Calculated properties

compound; system; theory; remark; result
Ag at the Rh(111)/β-Si3N4(0001) coincidence interface; Rh-site substitutional solute 0.9 Å off the interface plane, 1 solute per 1.56 nm², 25:3 surface-cell ratio, 30° in-plane rotation, Si3N4 under 2% and 2% strain; DFT (r2SCAN); "not checked against measurements; an idealized interface, with no sites tried inside the Si3N4"; segregation energy from a substitutional site in bulk Rh (negative if bound) -0.69 eV
interfacial Al at coincident Rh(111)/TiN(001); Rh-site substitutional solute 3.3 Å off the interface plane, 1 solute per 1.00 nm², 16:11 surface-cell ratio, 4.3° in-plane rotation, TiN under 2.4% and -0.8% strain; DFT (r2SCAN); "not checked against measurements; an idealized interface, with no sites tried inside the TiN"; segregation energy from a substitutional site in bulk Rh (negative if bound) -0.14 eV
Cr at the Rh(111)/α-quartz SiO2(0001) coincidence interface with O-terminated SiO2; solute coverage 1 atom per 0.81 nm², 13:4 coincidence cell, 13.9° rotation, SiO2 strained -1.5% and -1.5%; RPBE; "not checked against measurements; an idealized interface, with no sites tried inside the SiO2"; segregation energy from a substitutional site in bulk Rh (negative if bound) (most stable site) -1.88 eV
Ru segregant at the Ta-terminated Rh(111)/WC-type TaN(0001) coincidence interface; solute coverage 1 atom per 1.00 nm², 16:13 coincidence cell, 13.9° rotation, TaN strained 1.5% and 1.5%; DFT (r2SCAN); "not checked against measurements; an idealized interface, with no sites tried inside the TaN"; segregation energy from a substitutional site in bulk Rh (negative if bound) (most stable site) 0.08 eV
Pd segregated at the Σ3 (112)[1-10] symmetric tilt grain boundary in fcc Rh; solute on the Rh site 3.6 Å away from the interface plane, boundary area of 0.71 nm² per solute atom; DFT (r2SCAN); this method missed its lab check; segregation energy from a substitutional site in bulk Rh (negative if bound) -0.05 eV
Ru at the coherent interface of Rh(111) with Ru(0001); areal solute density 1/0.75 nm⁻², commensurate 1:1 surface cells, θ = 0°, ε(Ru) = -0.6%, -0.6%; RPBE; "not checked against measurements; an idealized interface, with no sites tried inside the Ru"; segregation energy from a substitutional site in bulk Rh (negative if bound) (most stable site) 0.01 eV